Ba2NbZrO6 (#123), keeping the Pb2NbZrO6 lattice by PBEsol → ⟨dNN⟩ 2.200 Å, mean distance d_avg of the 12 nearest atoms from the Ba site 2.893 Å
Al2AgCu (P-6m2), on the lattice of Co2AgCu by PBEsol → ⟨dNN⟩ 2.525 Å, mean distance d_avg of the 12 nearest atoms from the Al site 2.598 Å